Computed values

r²SCAN run on Y2CSe (space group R-3m) finished: enthalpy of formation = -1.4 eV atom⁻¹